| Crystal | System | Functional | Remark | Result |
|---|---|---|---|---|
| F on O's site in a stack of monoclinic HfO2(010) between TiN(001) electrodes with 3.7 more O per nm² | within the monoclinic HfO2 layer, d = 7.4 Å from the electrode's outermost plane, interface 1, 3 Hf neighbours, 9.4×10¹³ cm^-2 | LAK | one site in one model | number of Bader electrons that the electrode gains from the defect 0.60; Bader charge of the F atom -0.82 e |
| Ti on Hf's site in a stack of monoclinic HfO2(010) between Mo(110) electrodes | 2.6 Å from the electrode's outer plane at interface 1, at a site bonded to 1 Mo + 5 O, 9.4×10¹³ per cm² | r2SCAN meta-GGA | one site in one model | number of Bader electrons that the electrode gains from the defect -0.17; length of the Ti atom's shortest bond, to O 1.950 Å; Bader charge of the Ti atom 1.99 e |
| Si_Zr substitution in the TiN(001)/amorphous ZrO2/TiN(001) sandwich containing 5.2 extra O per nm² | 2.5 Å from the outermost electrode layer at interface 1, site with 1 N + 6 O nearest neighbours, areal density 8.6×10¹³ cm⁻² | r2SCAN meta-GGA | one site in one model | number of Bader electrons that the electrode gains from the defect -0.15; length of the Si atom's shortest bond, to O 1.630 Å; Bader charge of the Si atom 3.31 e |
| Ti on Al's site in a stack of amorphous Al2O3 between Ru(0001) electrodes | 2.3 Å from the electrode's outer plane at interface 1, at a site bonded to 3 O + 2 Ru, 10.5×10¹³ per cm² | LAK | one site in one model | number of Bader electrons that the electrode gains from the defect 0.11; Bader charge of the Ti atom 1.93 e |
| La_Ta substitution in the TiN(001)/amorphous Ta2O5/TiN(001) sandwich containing 5.2 extra O per nm² | 2.9 Å from the outermost electrode layer at interface 1, site with 1 N + 6 O nearest neighbours, areal density 8.6×10¹³ cm⁻² | LAK | one site in one model | number of Bader electrons that the electrode gains from the defect -0.55; Bader charge of the La atom 2.23 e |